HfSnO4(100) slab [No. 65], 10.3 Å thick | PET-OMat-S (machine-learned potential) | surface energy per unit area: 0.98 J/m^2
MoP2(010) slab [No. 36], 16.7 Å thick | revPBE (remark: doubtful: it includes the strain energy of another functional's geometry) | surface energy per unit area: 1.11 J/m^2